Calculated properties

ordered Hf₀.₈Zr₀.₂S₂ (C2/m), two-dimensional (2D) nanosheet, 2 layers; HSE06+D3; theoretical bandgap: 1.99 eV
Mg2Fe3P (R-3m), neutral Fe vacancy, 24-atom cell, from the pure elements; PBEsol (remark: not the ground state); E_f: 1.30 eV